## bare (001) face of TiSi2 in the C54 structure (Strukturbericht notation), MoO2Cl2 adsorbed, supercell area of 1.57 nm²
optB88-vdW//r²SCAN+rVV10 results
remark: not checked against measurements; the slab has a lower form
E_ads of the molecule (negative = bound): -5.22 eV

## indium gallium oxide (amorphous, 1 In per 1 Ga), O atom (of a hydroxyl; neighbours Ga at 1.89 Å (which has 4 O), In at 2.30 Å (6 O), In at 2.46 Å (5 O); H at 0.980 Å; 0.98 Å from the defect) at interstitial H (charge -1; as a hydroxyl; nearest metals Ga at 2.4 Å, In at 2.6 Å, In at 2.7 Å, Ga at 2.8 Å and Ga at 2.9 Å)
r²SCAN ΔSCF results
remark: a learned potential made the glass; the structure isn't a minimum in HSE06; metals trap two of the electrons, and in HSE06 such forms are almost never as stable as charge +1; includes a lasting rearrangement of the glass; without the cell's charged background, about 0.2 eV higher per unit of positive charge
ΔEB(O 1s) with respect to the pristine-film O average: 2.22 eV

## Mo(110) with a (2×1) array of threefold-coordinated O adatoms at a coverage of 0.5 ML, reaction Ru(dmbd)(CO)3 → Ru(dmbd)(CO)2* + CO* (Ru(dmbd)(CO)3 = tricarbonyl(2,3-dimethylbutadiene)ruthenium), supercell area of 1.12 nm²
rev-vdW-DF2//r²SCAN+rVV10 results
remark: r2SCAN+rVV10 missed its lab check on barriers; includes a rearrangement of the surface
reaction barrier from the adsorbed state: 0.23 eV

## cleavage of hydrogen from surface-bound CH3CH2CH2CH, with CH3CH2CH2C and H both staying adsorbed, on CoSi2(111) terminated by silicon
harmonic transition-state theory on rev-vdW-DF2 results
remark: this method missed its lab check on barriers
base-10 logarithm of the forward reaction rate constant in s⁻¹ at 200 °C: -0.1
base-10 logarithm of the forward reaction rate constant in s⁻¹ at 300 °C: 2.3
base-10 logarithm of the forward reaction rate constant in s⁻¹ at 400 °C: 3.9
log10 of the reverse rate constant in s⁻¹ at 300 °C, per site at unit coverages: 7.0

## gas-phase abstraction Ru(cymene)(tmm) + OH → Ru(cyclo[C(CH(CH3)2)CHCHC(CH2)CHCH])(tmm) + H2O, cymene: p-cymene, tmm: trimethylenemethane
r²SCAN-D4//ωB97X-D3(BJ) results
remark: the same calculation in ωB97M-V missed its lab check on transition metals' reaction enthalpies
H(products) − H(reactants) at 298 K: -121.7 kJ mol⁻¹

## gas-phase ion-pair formation e⁻ + LaCl2(OMe) → LaCl(OMe)⁺ + Cl⁻ + e⁻
B2GP-PLYP-D3(BJ)//ωB97X-D3(BJ) results
remark: not checked against measurements
thermochemical threshold at 0 K: 7.08 eV

## zinc-blende GeSi, substitutional Er on the Ge site
r²SCAN with HSE06 band edges results
remark: not converged with the cell's size; a charge may not be stable; this method missed its lab check on levels
ZPL of the conduction-band-to-defect transition (initial charge state 0): 0.76 eV
reorganisation energy λ for electron capture by a centre of charge 0: 0.20 eV
mean phonon energy Eph for capture of an electron by the 0 charge state: 22 meV
lower limit on the Huang–Rhys factor for electron capture by a center of charge 0: 9.3
classical CC-diagram barrier to nonradiative electron trapping by a defect of charge 0: 0.39 eV
full width at half maximum of the emission band at 300 K for electron capture at charge 0: 0.25 eV

## Si dangling bond with three Si back-bonds near the SiO2/Si0.75Ge0.25(001) interface, the Si0.75Ge0.25 strained to Si, 0.8 Å into the Si0.75Ge0.25 from interface 2, total charge +1, reaction: Si-H → bare Si + H in a nearby bond
HISS results
remark: one path at one site in one model; the same calculation in HSE06 missed its lab check
energy of the transition state relative to the neutral passivated site alone and a hole at the valence edge of Si0.75Ge0.25: 2.55 eV

## amorphous InGaZnO4 (cooled at 3 K/ps), Ga atom (bonded to 4 O; to 5 O without the defect; 3.14 Å from the defect) at an O vacancy (charge 0; the missing O was bonded to 1 In, 1 Ga and 2 Zn; nearest metals Zn at 1.4 Å, Zn at 1.7 Å, In at 2.3 Å, Ga at 2.7 Å and Ga at 3.1 Å)
LAK on r²SCAN geometries results
remark: such values missed their lab check; a learned potential made the glass; includes a lasting rearrangement of the glass
⁷¹Ga quadrupole coupling C_Q (eQV_zz/h): 16.5 MHz

## gas-phase reaction Zn(NEtMe)2 → Zn(NEtMe) + NEtMe
CCSD(T)//PBE0-D3(BJ) results
remark: not checked against measurements
bond strength as the dissociation enthalpy at T = 298 K: 317.5 kJ mol⁻¹

## an isolated pair of neutral Ga and Sn atoms, lowest electronic state found, spin-unrestricted
scalar-relativistic r²SCAN results
spin-squared expectation value ⟨S²⟩ at 0.7 Å: 0.75
spin-squared expectation value ⟨S²⟩ at 0.8 Å: 0.75
spin-squared expectation value ⟨S²⟩ at 0.9 Å: 0.76
spin-squared expectation value ⟨S²⟩ at 1 Å: 0.76
spin-squared expectation value ⟨S²⟩ at 1.1 Å: 0.76
spin-squared expectation value ⟨S²⟩ at 1.2 Å: 0.76

## AlN (wurtzite), Mg content 16.7% and Ta content 8.33% of cation sites, (0001) film, biaxial strain ε = +2%, one quasi-random cation arrangement in an Al36Mg8Ta4N48 cell
GGA-PBEsol results
remark: not checked against measurements
static k value perpendicular to the c-axis at fixed strain: 9.42
ε33^S (static): 12.06

## boron-containing Σ = 3 (111)[1-10] symmetrical tilt (coherent twin) boundary in face-centred cubic Cu, areal solute density 1.51 atoms/nm²
GGA-PBEsol results
remark: the same calculation in r2SCAN missed its lab check; the solute's site lies off the boundary plane
segregation energy at the most favorable segregation site, referenced to the lowest-energy bulk Cu site (negative means segregation is favorable): 0.00 eV

## gas-phase atomization of TaBr to Ta + Br
PBE0-D3(BJ)//ωB97X-D3(BJ) results
remark: not checked against measurements; includes a large, rough spin-orbit shift; a ground state's spin is unsure; an atom's spin-orbit lowering may be too small
D_0: 3.64 eV

## amorphous SiO2 film surface with an areal OH density of 4.1/nm², reaction O-H* + RuO4 → O-RuO3(OH)* at a full inhibitor layer of butanoic acid (bound by nPrCOOH + OH* → C4H7O2* + H2O; 3.4 per nm²), less one molecule per cell,, in-plane cell area 1.45 nm², pressure of the gas 10 Pa
transition-state theory on rev-vdW-DF2//r²SCAN+rVV10 results
remark: not checked against measurements; one patch of a glass that a learned potential made; the slab has a lower form; with estimated vibrations
log10 of the rate constant from the adsorbed state in s⁻¹ at 250 °C: 1.5

## gas-phase reaction between OsO4 and H2 yielding the addition product OsH(O)3(OH)
transition-state theory with Eckart tunneling on CCSD(T)//ωB97X-D3(BJ) results
remark: not checked against measurements; may be far slower at low pressure; its basis overbinds saddles with such heavy atoms, so the barrier is probably too low
log₁₀ of the second-order rate constant (cm³ molecule⁻¹ s⁻¹) in the infinite-pressure limit at 100 °C: -40.3
log₁₀ of the second-order rate constant (cm³ molecule⁻¹ s⁻¹) in the infinite-pressure limit at 200 °C: -35.0
log₁₀ of the second-order rate constant (cm³ molecule⁻¹ s⁻¹) in the infinite-pressure limit at 300 °C: -31.1
log₁₀ of the second-order rate constant (cm³ molecule⁻¹ s⁻¹) in the infinite-pressure limit at 400 °C: -28.2

## Se interstitial inside the layer of free-standing monolayer 1T-PtSe2
rev-vdW-DF2 results
remark: the same atoms are lower as another defect; such values missed their lab check
ε(-/0) − Ev: 1.25 eV
Ec − ε(-/0): 0.05 eV
ε(0/-1) − E_vac: -4.61 eV

## gaseous HfF4(AsH3)
PBE0-D3(BJ) results
molecular dipole: 3.83 D
E_HOMO: -9.06 eV
calculated HOMO-LUMO energy gap: 8.20 eV
ZPE: 83.7 kJ mol⁻¹
standard molar entropy S°_m(298 K): 427 J/(mol K)
harmonic IR peak position of the most intense band: 636 1/cm

## gaseous GeHF3, name: trifluorogermane
ωB97M-V without VV10//ωB97X-D3(BJ) results
remark: not checked against measurements
mean static electronic polarisability: 4.26 Å3

## SrSnO3 perovskite, (111) film at 0% biaxial strain, space group Pnma, pseudocubic axes a ≤ b ≤ c
GGA-PBEsol results
remark: not checked against measurements
lattice parameter a: 4.038 Å
b: 4.050 Å
unit cell parameter c: 4.050 Å
volume per f.u.: 66.21 Å3
average cation–anion–cation bond angle between linked octahedra: 155.8 deg
maximum lattice angle deviation from 90°: 0.2 deg

## gas-phase ion-pair formation e⁻ + Ru(dmbd)(CO)3 → Ru(CO)3⁻ + dmbd⁺ + e⁻, dmbd: 2,3-dimethylbutadiene
ωB97M-V//ωB97X-D3(BJ) results
remark: not checked against measurements
thermochemical threshold at 0 K: 9.67 eV

## β-Si3N4(0001) terminated with 6.0 NH2 and 6.0 NH groups per nm², reaction N-SiH2I* + NH3 → N-SiH2(NH2)* + HI (co-reactant's ligand exchange; following N-H* + SiH2I2 → N-SiH2I* + HI; the grafted Si is bonded to one NH of the surface), surface supercell of 1.50 nm²
ωB97M-V//r²SCAN+rVV10 results
remark: not checked against measurements
adsorption energy of the reactant before it reacts (negative values mean binding): -0.32 eV
reaction energy ΔE, separated reactants → separated products: 0.45 eV
E(adsorbed products) − E(separated reactants), before desorption: -0.53 eV
product desorption energy: 0.98 eV

## Ca-substituted m-phase ZrO2 (P21/c) with a Ca cation fraction of 9.38% and a compensating O-vacancy fraction of 4.69%, zero external stress, random alloy modelled by one Zr29Ca3O61 SQS
LDA results
remark: not checked against measurements
short lattice constant of the pseudocubic cell: 5.130 Å
bpc (apc ≤ bpc ≤ cpc): 5.156 Å
longest pseudocubic lattice constant: 5.273 Å

## Ga2O3 in the amorphous phase, O atom (neighbours Ga at 1.87 Å (which has 4 O), Ga at 1.90 Å (4 O), Ga at 1.92 Å (4 O); 2.81 Å from the defect) at an O vacancy (charge 0; the missing O was bonded to 3 Ga; nearest metals Ga at 1.5 Å, Ga at 1.6 Å, Ga at 2.2 Å, Ga at 3.4 Å and Ga at 3.5 Å), 1 eV line broadening, absolute energy scale set by the measured peak of ZnO
LAK with a full core hole on r²SCAN geometries results
remark: not checked against measurements; a learned potential made the glass
oxygen K-edge photoabsorption cross section at peak 1 of 2: 1.55 Mb
absolute height of the 2nd of 2 peaks in the oxygen K-edge absorption spectrum: 0.92 Mb